With r2SCAN-D4//PBE0-D3(BJ), we obtain for the gas-phase reaction SeMe(NiPr2) → SeMe + NiPr2 (remark: not checked against measurements) a bond dissociation enthalpy at 298 K of 171.1 kJ/mol.
Calculations on the gas-phase reaction SbH2(tBu) → SbH2 + tBu with ωB97M-V//PBE0-D3(BJ) yield a bond dissociation enthalpy at 298 K of 202.0 kJ/mol, a reaction Gibbs energy, Δ_rG, at T = 298 K and p = 1 bar of 148 kJ/mol, a reaction Gibbs energy, Δ_rG, at T = 500 K and p = 1 bar of 112 kJ/mol and a reaction Gibbs energy, Δ_rG, at T = 700 K and p = 1 bar of 77 kJ/mol.
Calculations on the gas-phase reaction Os(CO)5 → Os(CO)4 + CO with ωB97M(2)//PBE0-D3(BJ) (remark: this method missed its lab check) yield a bond dissociation enthalpy at 298 K of 178.8 kJ/mol.
With ωB97M-V//PBE0-D3(BJ), we obtain for the gas-phase reaction Ti(MeCp)F3 → Ti(MeCp)F2 + F a bond dissociation enthalpy at 298 K of 506.4 kJ/mol, a reaction Gibbs energy, Δ_rG, at T = 298 K and p = 1 bar of 461 kJ/mol, a reaction Gibbs energy, Δ_rG, at T = 500 K and p = 1 bar of 431 kJ/mol and a reaction Gibbs energy, Δ_rG, at T = 700 K and p = 1 bar of 401 kJ/mol.
With ωB97M(2)//PBE0-D3(BJ), we obtain for the gas-phase reaction Ru(dmae)3 → Ru(dmae)2 + dmae (dmae: 2-dimethylaminoethoxo) (remark: not checked against measurements; a ground state's spin is unsure) a bond dissociation enthalpy at 298 K of 295.4 kJ/mol.
With ωB97M-V//PBE0-D3(BJ), we obtain for the gas-phase reaction Hf(OMe)3(SMe) → Hf(OMe)3 + SMe (remark: not checked against measurements) a bond dissociation enthalpy at 298 K of 369.1 kJ/mol, a reaction Gibbs energy, Δ_rG, at T = 298 K and p = 1 bar of 313 kJ/mol, a reaction Gibbs energy, Δ_rG, at T = 500 K and p = 1 bar of 272 kJ/mol and a reaction Gibbs energy, Δ_rG, at T = 700 K and p = 1 bar of 230 kJ/mol.
Calculations on the gas-phase reaction SiMe3(OPh) → SiMe3 + OPh with ωB97M-V//PBE0-D3(BJ) (remark: not checked against measurements) yield a bond dissociation enthalpy at 298 K of 430.3 kJ/mol, a reaction Gibbs energy, Δ_rG, at T = 298 K and p = 1 bar of 376 kJ/mol, a reaction Gibbs energy, Δ_rG, at T = 500 K and p = 1 bar of 336 kJ/mol and a reaction Gibbs energy, Δ_rG, at T = 700 K and p = 1 bar of 297 kJ/mol.
Calculations on the gas-phase reaction SnCl(NH2)3 → SnCl(NH2)2 + NH2 with r2SCAN-D4//PBE0-D3(BJ) (remark: not checked against measurements) yield a bond dissociation enthalpy at 298 K of 273.9 kJ/mol.
With PBE0-D3(BJ), we obtain for the gas-phase reaction Ir(C5Me5)(chd) → Ir(C5Me5) + chd (chd: 1,3-cyclohexadiene) (remark: not checked against measurements) a bond dissociation enthalpy at 298 K of 459.1 kJ/mol and an entropy of reaction at 298 K and 1 bar of 234 J/(mol K).
With r2SCAN-D4//PBE0-D3(BJ), we obtain for the gas-phase reaction Cu(allyl)2 → Cu(allyl) + allyl (remark: not checked against measurements) a bond dissociation enthalpy at 298 K of 174.3 kJ/mol.
Calculations on the gas-phase reaction SiF(OH)3 → SiF(OH)2 + OH with CCSD(T)//PBE0-D3(BJ) (remark: not checked against measurements) yield a bond dissociation enthalpy at 298 K of 578.0 kJ/mol.
Calculations on the gas-phase reaction GaMe3(PMe3) → GaMe3 + PMe3 with r2SCAN-D4//PBE0-D3(BJ) (remark: this method missed its lab check) yield a bond dissociation enthalpy at 298 K of 77.7 kJ/mol.
Calculations on the gas-phase reaction AlCl2(OSiMe3) → AlCl2 + OSiMe3 with r2SCAN-D4//PBE0-D3(BJ) (remark: not checked against measurements) yield a bond dissociation enthalpy at 298 K of 525.3 kJ/mol.
With ωB97M(2)//PBE0-D3(BJ), we obtain for the gas-phase reaction Ti(CF3)(NMe2)3 → Ti(CF3)(NMe2)2 + NMe2 (remark: not checked against measurements; a species has a lower, rearranged form) a bond dissociation enthalpy at 298 K of 373.3 kJ/mol.
With ωB97M(2)//PBE0-D3(BJ), we obtain for the gas-phase reaction As(OH) → As + OH (remark: not checked against measurements) a bond dissociation enthalpy at 298 K of 317.2 kJ/mol.
Calculations on the gas-phase reaction SnMe3(NH2) → SnMe3 + NH2 with ωB97M-V//PBE0-D3(BJ) (remark: not checked against measurements) yield a bond dissociation enthalpy at 298 K of 324.4 kJ/mol, a reaction Gibbs energy, Δ_rG, at T = 298 K and p = 1 bar of 280 kJ/mol, a reaction Gibbs energy, Δ_rG, at T = 500 K and p = 1 bar of 250 kJ/mol and a reaction Gibbs energy, Δ_rG, at T = 700 K and p = 1 bar of 220 kJ/mol.
With ωB97M-V//PBE0-D3(BJ), we obtain for the gas-phase reaction Hf(NH2)2(NMe2)2 → Hf(NH2)2(NMe2) + NMe2 (remark: not checked against measurements) a bond dissociation enthalpy at 298 K of 388.7 kJ/mol, a reaction Gibbs energy, Δ_rG, at T = 298 K and p = 1 bar of 333 kJ/mol, a reaction Gibbs energy, Δ_rG, at T = 500 K and p = 1 bar of 296 kJ/mol and a reaction Gibbs energy, Δ_rG, at T = 700 K and p = 1 bar of 259 kJ/mol.
Calculations on the gas-phase reaction BMe2(NH2) → BMe(NH2) + Me with r2SCAN-D4//PBE0-D3(BJ) (remark: not checked against measurements) yield a bond dissociation enthalpy at 298 K of 400.4 kJ/mol.
With r2SCAN-D4//PBE0-D3(BJ), we obtain for the gas-phase reaction SnCl4(AsH3) → SnCl4 + AsH3 (remark: not checked against measurements; a ligand is only loosely held) a bond dissociation enthalpy at 298 K of 5.0 kJ/mol.
With PBE0-D3(BJ), we obtain for the gas-phase reaction PtF5 → PtF4 + F (remark: not checked against measurements; spin-orbit coupling is treated only roughly) a bond dissociation enthalpy at 298 K of 127.0 kJ/mol and an entropy of reaction at 298 K and 1 bar of 130 J/(mol K).
With r2SCAN-D4//PBE0-D3(BJ), we obtain for the gas-phase reaction TiCp(OMe)3 → Ti(OMe)3 + Cp (remark: not checked against measurements) a bond dissociation enthalpy at 298 K of 305.4 kJ/mol.
Calculations on the gas-phase reaction Mg(NCO)2 → Mg(NCO) + NCO with ωB97M-V//PBE0-D3(BJ) (remark: not checked against measurements) yield a bond dissociation enthalpy at 298 K of 463.4 kJ/mol, a reaction Gibbs energy, Δ_rG, at T = 298 K and p = 1 bar of 415 kJ/mol, a reaction Gibbs energy, Δ_rG, at T = 500 K and p = 1 bar of 380 kJ/mol and a reaction Gibbs energy, Δ_rG, at T = 700 K and p = 1 bar of 345 kJ/mol.
With ωB97M-V//PBE0-D3(BJ), we obtain for the gas-phase reaction Ir(OAc)3 → Ir(OAc)2 + OAc (remark: not checked against measurements) a bond dissociation enthalpy at 298 K of 329.3 kJ/mol, a reaction Gibbs energy, Δ_rG, at T = 298 K and p = 1 bar of 269 kJ/mol, a reaction Gibbs energy, Δ_rG, at T = 500 K and p = 1 bar of 228 kJ/mol and a reaction Gibbs energy, Δ_rG, at T = 700 K and p = 1 bar of 188 kJ/mol.
With PBE0-D3(BJ), we obtain for the gas-phase reaction TiCl4(NH3) → TiCl4 + NH3 (remark: not checked against measurements) a bond dissociation enthalpy at 298 K of 66.1 kJ/mol and an entropy of reaction at 298 K and 1 bar of 138 J/(mol K).